DFT results

crystal  space group  case  theory  remark  result
t-HfO<sub>2</sub> (101) slab in vacuum (P42/nmc, 5 cation layers)  -  indexed using lattice parameters 3.6, 3.6 and 5.2 Å, applied biaxial strain of -3%, nothing adsorbed  r2SCAN+rVV10  not checked against measurements  surface energy (mean of both faces, relative to the equally strained crystal) 1.46 J/m^2; ΔE vs. unstrained bulk m-phase (P21/c) 513.9 meV per cation; excess energy of the equally strained parent bulk over the zero-strain bulk monoclinic polymorph (P21/c) 130.0 meV per cation; size of the vacuum-level shift from one face to the other 0.00 eV
tetragonal (P42/nmc) ZrO2 with Y on 6.25% of the cation sites, Sc on 6.25% of the cation sites and compensating vacancies on 3.12% of the O sites  -  stress-free, one quasi-random Zr28Y2Sc2O62 cell  r2SCAN meta-GGA  the same calculation in r2SCAN+rVV10 missed its lab check; a more distorted form of the stress-free polar phase is lower  relative energy with respect to the ferroelectric Pca2_1 phase -15.0 meV per formula unit
bare Ru(0001)  -  C atom (in C6H14NSi; bonded to 3 H and C; one of 4 alike) of reacted SiH3(NiPr2) (split into C6H14NSi (on Ru) and 3 × H (on Ru)), coverage 0.99 per nm²  RPBE ΔSCF on r2SCAN+rVV10 geometries  its lab check passed, but had no case like this; other products may be lower; the hole is probably overscreened in this small cell; a charge-transfer final state, so the main line may lie higher  binding energy of the C 1s photoemission line (zero at the Fermi level, calibrated using one measured line) 284.66 eV
gaseous RuH(CO)3⁻  -  singlet, anion of: tricarbonylhydridoruthenium  ωB97X-D3(BJ)  -  energy of zero-point vibrations 0.840 eV; ω<sub>min</sub> (harmonic) 66 1/cm; highest harmonic vibrational frequency 2060 1/cm
gas-phase reaction Rh(allyl)(chd) + H2 → RhH(chd) + propene  -  chd: 1,3-cyclohexadiene  transition-state theory on ωB97M-V//PBE0-D3(BJ)  not checked against measurements; a lower saddle may have been missed; oxidative addition wasn't searched  log10(k′/s⁻¹), with k′ the pseudo-first-order rate constant at 100 Pa co-reactant and 200 °C -15.7; log10(k′/s⁻¹), with k′ the pseudo-first-order rate constant at 100 Pa co-reactant and 300 °C -12.3; log10(k′/s⁻¹), with k′ the pseudo-first-order rate constant at 100 Pa co-reactant and 400 °C -9.8
aqueous [Sr(NH3)(H2O)8]²⁺  -  tricapped trigonal prismatic, singlet  B3LYP-D4/C-PCM with no outer waters  -  O–H bond length for the most positively charged H 0.970 angstrom; zero-point energy 587.5 kJ mol⁻¹; number of atoms coordinated to Sr 9
W(110) (clean surface)  -  reaction [C2H3O2]* + Zr(NMe2)4 → NMe2* + [C2H3O2]Zr(NMe2)3* (Zr(NMe2)4 = tetrakis(dimethylamido)zirconium) at a full inhibitor layer of acetic acid (bound by AcOH → C2H3O2* + ½ H2; 7.4 per nm²), less one molecule per cell,, A = 1.48 nm², P = 10 Pa  transition-state theory on optB88-vdW//r2SCAN+rVV10  not checked against measurements; from a constrained structure, not a true saddle; with estimated vibrations  log10[k(250 °C)/s⁻¹] for the adsorbed precursor state reacting -41.6
GaN  P6<sub>3</sub>mc, hexagonal  Fe_Ga at the inversion domain boundary with the IDB* structure on the (10-10) plane, in the q = 0 charge state  PBEsol on r2SCAN geometries  not checked against measurements  segregation energy at the site closest to the fault plane (negative = bound) -0.077 eV